Calculated properties

crystal & case & functional & remark & d_min(O–Rh), adsorbate O to surface Rh [Å] & longest oxygen-carbon bond length in the adsorbate [Å] & intra-adsorbate C–H bond length [Å] & intra-adsorbate O–H bond length [Å] \\
\hline
HCOOH adsorbed on Rh(211) precovered with 1.7 (MeCp) per nm² & 1.78 nm² cell & rev-vdW-DF2 & the layer has a lower arrangement that the search missed & 2.15 & 1.31 & 1.10 & 1.03 \\